First-principles data

MgPt2Ti in P4/mmm | r²SCAN | mass density: 12.41 g/cm³ | energy above the convex hull of competing phases: -12 meV/atom | E_coh: 5.41 eV/atom | density of states at the Fermi level: 0.36 per eV per atom
GeO4V in I41md | r2SCAN+U | mass density: 5.43 g/cm³ | energy above the convex hull of competing phases: -3 meV/atom
InV2 in I4/mmm | r²SCAN | mass density: 7.34 g/cm³ | energy above the convex hull of competing phases: 22 meV/atom | E_coh: 3.94 eV/atom | density of states at the Fermi level: 1.11 per eV per atom
HfZr3O in R-3 | r²SCAN | mass density: 8.23 g/cm³ | energy above the convex hull of competing phases: 2 meV/atom | E_coh: 6.47 eV/atom | density of states at the Fermi level: 0.30 per eV per atom
Al7Pd4Y3 in C2/m, nonmagnetic calculation | r2SCAN+rVV10 | mass density: 5.76 g/cm³ | E_coh: 4.90 eV/atom | density of states at the Fermi level: 0.47 per eV per atom
Ag2BaS4Sn in I222 | r²SCAN | mass density: 4.90 g/cm³ | energy above the convex hull of competing phases: -45 meV/atom | E_coh: 3.77 eV/atom; vs experiment: density 4.994 g/cm³ (orthorhombic, directly measured density)
Bi2OSrTi2 in P4/mmm | PBEsol | mass density: 7.65 g/cm³ | energy above the convex hull of competing phases: 46 meV/atom | density of states at the Fermi level: 0.60 per eV per atom
KHg2-type Al2Sr | r²SCAN | mass density: 3.12 g/cm³ | energy above the convex hull of competing phases: -9 meV/atom | E_coh: 3.29 eV/atom | density of states at the Fermi level: 0.17 per eV per atom; vs experiment: density 3.12 g/cm³ (orthorhombic)
CaGe3Se4 in Pm | r2SCAN+rVV10 | mass density: 4.94 g/cm³ | energy above the convex hull of competing phases: 65 meV/atom | E_coh: 3.85 eV/atom
MgSSeZn in P3m1 | r²SCAN | mass density: 3.66 g/cm³ | energy above the convex hull of competing phases: 23 meV/atom | E_coh: 3.40 eV/atom
AlFe8Hf3 in R3m | r²SCAN | mass density: 9.99 g/cm³ | energy above the convex hull of competing phases: 18 meV/atom | E_coh: 5.23 eV/atom | density of states at the Fermi level: 0.41 per eV per atom
CoIn5Y in P4/mmm | r²SCAN | mass density: 7.79 g/cm³ | energy above the convex hull of competing phases: 1 meV/atom | E_coh: 3.28 eV/atom | density of states at the Fermi level: 0.32 per eV per atom
Cu5S7Sn2 in C2 | r²SCAN | mass density: 4.74 g/cm³ | energy above the convex hull of competing phases: 2 meV/atom | E_coh: 3.76 eV/atom | density of states at the Fermi level: 0.37 per eV per atom
BiBr2NdO2 in P4mm | r2SCAN+D4 | mass density: 7.24 g/cm³ | energy above the convex hull of competing phases: 3 meV/atom
orthorhombic AlPdY | r²SCAN | mass density: 6.21 g/cm³ | energy above the convex hull of competing phases: -48 meV/atom | E_coh: 4.85 eV/atom | density of states at the Fermi level: 0.44 per eV per atom
Sc4SeS3 in Cmmm | LDA | mass density: 4.28 g/cm³ | energy above the convex hull of competing phases: 41 meV/atom | density of states at the Fermi level: 0.45 per eV per atom